First-principles data

1. silicon at the Σ7 (321)[-111] symmetric tilt grain boundary in fcc rhodium, areal solute density 1/0.81 nm⁻²: PBEsol (remark: only its sign in r2SCAN was checked against measurements) Rice-Wang change in work of separation per solute atom, solute at its most stable site on either fracture surface (negative if embrittling) -0.32 eV
2. substitutional As on the Si site at the Si-terminated CoSi2(111)/Ti(0001) coincidence interface, interfacial solute density of one atom per 0.86 nm², 7:12 surface cells in coincidence at 10.9°, titanium layer strained by -2.2% and -2.2%: RPBE (remark: the same calculation in r2SCAN missed its lab check; an idealized interface, with no sites tried inside the Ti; the partner has distorted; the fracture surfaces are metastable; the interface was relaxed in a higher electronic state; the conductor would break within itself first) ΔW_sep per solute atom (Rice-Wang), solute on the CoSi2 fracture surface, negative for embrittlement -0.79 eV
3. H at the Σ9 (221)[1-10] symmetric tilt grain boundary in bcc Mo, one solute atom per 0.89 nm²: r2SCAN (remark: only its sign was checked against measurements) Rice-Wang change in work of separation per solute atom, solute at its most stable site on either fracture surface (negative if embrittling) -0.55 eV, solute-induced change in work of separation, with the solute at its most stable site on either fracture surface -0.10 J/m2
4. Sb substituting for Si at the coincidence interface of tetragonal MoSi2(110) with Si-terminated 3C-SiC(111), 1 solute per 0.71 nm², 4:9 surface unit cell match, twist angle 0.1°, SiC strain -2% and -2.3%: r2SCAN (remark: this method missed its lab check; an idealized interface, with no sites tried inside the SiC; includes a transfer of charge that parted faces wouldn't have) ΔW_sep per solute atom (Rice-Wang), solute on the SiC fracture surface, negative for embrittlement -2.44 eV, solute-induced change in the work of separation per unit area, with the solute left on the SiC fracture surface -0.55 J/m2
5. Ti at the coincidence interface of Ru(0001) with β-Si3N4(0001), 1 solute per 1.58 nm², 25:3 surface unit cell match, twist angle 30°, Si3N4 strain 2.6% and 2.6%: PBEsol (remark: the same calculation in r2SCAN missed its lab check; an idealized interface, with no sites tried inside the Si3N4; includes a transfer of charge that parted faces wouldn't have) ΔW_sep per solute atom (Rice-Wang), solute on the Si3N4 fracture surface, negative for embrittlement 0.91 eV
6. Cu_Sc at the Σ11 (113)[1-10] symmetric tilt boundary in L1_2-ordered Al3Sc, areal solute density 1/1.11 nm⁻²: RPBE (remark: not checked against measurements) Rice-Wang change in work of separation per solute atom, solute at its most stable site on either fracture surface (negative if embrittling) -0.17 eV
7. P solute atom at the Σ3 (111) symmetric tilt grain boundary about [1-10] in fcc Ir, areal solute density 1/0.77 nm⁻²: r2SCAN (remark: only its sign was checked against measurements) Rice-Wang change in work of separation per solute atom, solute left in its as-cleaved position (negative if embrittling) -1.63 eV, Δ(2γ_int), solute left at its as-cleaved site -0.34 J/m2
8. Zn at the Rh(111)/TiN(111) coincidence interface with Ti-terminated TiN, 1 solute per 1.00 nm², 16:13 surface unit cell match, twist angle 13.9°, TiN strain -0.4% and -0.4%: r2SCAN (remark: this method missed its lab check; an idealized interface, with no sites tried inside the TiN; the conductor would break within itself first) ΔW_sep per solute atom (Rice-Wang), solute on the TiN fracture surface, negative for embrittlement 0.54 eV, solute-induced change in the work of separation per unit area, with the solute left on the TiN fracture surface 0.09 J/m2
9. W at the coincidence interface of Ir(111) with Ti-terminated TiN(111), one solute atom per 1.02 nm², matched at 16:13 surface cells, rotated by 13.9°, TiN strained by 0.8% and 0.8%: RPBE (remark: the same calculation in r2SCAN missed its lab check; an idealized interface, with no sites tried inside the TiN; the conductor would break within itself first) ΔW_sep per solute atom (Rice-Wang), solute on the TiN fracture surface, negative for embrittlement 3.71 eV
10. Mn-doped Σ11 (113)[1-10] symmetric tilt grain boundary in fcc Cu, areal solute density 1/0.85 nm⁻²: PBEsol (remark: only its sign in r2SCAN was checked against measurements) Rice-Wang change in work of separation per solute atom, solute at its most stable site on either fracture surface (negative if embrittling) 0.17 eV
11. interstitial H at the Si-terminated CoSi2(111)/Ru(0001) coincidence interface, interfacial solute density of one atom per 0.86 nm², 7:13 surface cells in coincidence at 5.2°, ruthenium layer strained by 2% and 2%: r2SCAN (remark: this method missed its lab check; an idealized interface, with no sites tried inside the Ru; the conductor would break within itself first) Rice-Wang change in work of separation per solute atom, solute on the Ru fracture surface (negative if embrittling) -0.71 eV, change in ideal work of separation per area, solute remaining on the Ru surface -0.13 J/m2
12. W substitution for Si at the Σ11 (113)[1-10] symmetric tilt GB in fluorite CoSi2, areal solute density 1/0.94 nm⁻²: RPBE (remark: not checked against measurements; the fracture surfaces are metastable) Rice-Wang change in work of separation per solute atom, solute left in its as-cleaved position (negative if embrittling) 0.70 eV
13. C at the coincidence interface between Ir(111) and bilayer graphene, a single solute atom per 0.83 nm², 13:16 in-plane cell ratio, misoriented by 13.9°, graphene strained -0.5%/-0.5%: r2SCAN+rVV10 (remark: the same calculation in r2SCAN missed its lab check; an idealized interface, with no sites tried inside the graphene; may not be fully relaxed) per-solute change in Griffith work of fracture with the solute retained on the graphene surface (Rice-Wang theory, negative if embrittling) 6.18 eV, change in the work of separation per area (solute on the graphene fracture surface) 1.20 J/m²
14. H-doped Cu(111)/bcc Ta(110) coincidence interface, interfacial solute density of one atom per 0.78 nm², 14:10 surface cells in coincidence at 10.2°, tantalum layer strained by 3.1% and -2.7%: r2SCAN (remark: this method missed its lab check; an idealized interface, with no sites tried inside the Ta; the conductor would break within itself first) Rice-Wang change in work of separation per solute atom, solute on the Ta fracture surface (negative if embrittling) -0.68 eV, change in ideal work of separation per area, solute remaining on the Ta surface -0.14 J/m2
15. W-segregated Ru(0001)/3C-SiC(111) coincidence interface, Si-terminated, 1 solute per 0.76 nm², 4:3 surface unit cell match, twist angle 30°, SiC strain 1.4% and 1.4%: r2SCAN (remark: this method missed its lab check; an idealized interface, with no sites tried inside the SiC) Rice-Wang change in work of separation per solute atom, solute on the Ru fracture surface (negative if embrittling) -0.04 eV, change in ideal work of separation per area, solute remaining on the Ru surface -0.01 J/m2
16. N at the Mo(110)/β-Si3N4(0001) coincidence interface, 1 solute per 1.05 nm², 15:2 surface unit cell match, twist angle 19.5°, Si3N4 strain 3.6% and 1.5%: PBEsol (remark: the same calculation in r2SCAN missed its lab check; an idealized interface, with no sites tried inside the Si3N4; the fracture surfaces are metastable) Rice-Wang change in work of separation per solute atom, solute on the Mo fracture surface (negative if embrittling) -0.63 eV
17. Cl at the coincidence interface between Rh(111) and bilayer graphene, a single solute atom per 0.81 nm², 13:16 in-plane cell ratio, misoriented by 13.9°, graphene strained -1.6%/-1.6%: r2SCAN+rVV10 (remark: the same calculation in r2SCAN missed its lab check; an idealized interface, with no sites tried inside the graphene; the host has moments that may be an artifact) Rice-Wang change in work of separation per solute atom, solute on the Rh fracture surface (negative if embrittling) -2.12 eV, change in ideal work of separation per area, solute remaining on the Rh surface -0.42 J/m2
18. interstitial N at the coincidence interface of Si-terminated NiSi2(111) with Ti-terminated TiN(111), 1 solute per 0.88 nm², 7:12 surface unit cell match, twist angle 10.9°, TiN strain -2.8% and -2.8%: r2SCAN (remark: this method missed its lab check; an idealized interface, with no sites tried inside the TiN; the conductor would break within itself first) ΔW_sep per solute atom (Rice-Wang), solute on the TiN fracture surface, negative for embrittlement -1.76 eV, solute-induced change in the work of separation per unit area, with the solute left on the TiN fracture surface -0.32 J/m2
19. S substituting for Mo at the coincidence interface of tetragonal MoSi2(110) with β-Si3N4(0001), 1 solute per 0.53 nm², 3:1 surface unit cell match, twist angle 29.9°, Si3N4 strain 3.1% and 2.8%: r2SCAN (remark: this method missed its lab check; an idealized interface, with no sites tried inside the Si3N4; the fracture surfaces are metastable) ΔW_sep per solute atom (Rice-Wang), solute on the MoSi2 fracture surface, negative for embrittlement -1.36 eV, solute-induced change in the work of separation per unit area, with the solute left on the MoSi2 fracture surface -0.41 J/m2
20. Ni at the coincidence interface of Ru(0001) with Ti-terminated TiN(111), one solute atom per 1.01 nm², matched at 16:13 surface cells, rotated by 13.9°, TiN strained by 0.3% and 0.3%: RPBE (remark: the same calculation in r2SCAN missed its lab check; an idealized interface, with no sites tried inside the TiN; the conductor would break within itself first) ΔW_sep per solute atom (Rice-Wang), solute on the TiN fracture surface, negative for embrittlement 0.11 eV
21. Ru at the coincidence interface of Cu(111) with N-terminated WC-type TaN(0001), one solute atom per 0.66 nm², matched at 4:3 surface cells, rotated by 30°, TaN strained by -0.6% and -0.6%: RPBE (remark: the same calculation in r2SCAN missed its lab check; an idealized interface, with no sites tried inside the TaN; the fracture surfaces are metastable) ΔW_sep per solute atom (Rice-Wang), solute on the TaN fracture surface, negative for embrittlement 0.30 eV
22. Sb substituting for Si at the (110) twin boundary in MnP-type NiSi, one solute atom per 0.68 nm²: RPBE (remark: not checked against measurements; the fracture surfaces are metastable) Rice-Wang change in work of separation per solute atom, solute at its most stable site on either fracture surface (negative if embrittling) -1.92 eV
23. O interstitial at the coincidence-site-lattice interface between RuAl(110) and Ta-terminated TaN(0001) with the WC structure, 1 solute per 1.51 nm², 6:10 surface unit cell match, twist angle 24.7°, TaN strain 1.6% and -0.5%: RPBE (remark: the same calculation in r2SCAN missed its lab check; an idealized interface, with no sites tried inside the TaN; the conductor would break within itself first) ΔW_sep per solute atom (Rice-Wang), solute on the RuAl fracture surface, negative for embrittlement -0.78 eV
24. hcp-Ru STGB (10-11)[1-210] with W solute, areal solute density 1/0.66 nm⁻²: PBEsol (remark: only its sign in r2SCAN was checked against measurements) Rice-Wang change in work of separation per solute atom, solute at its most stable site on either fracture surface (negative if embrittling) -0.05 eV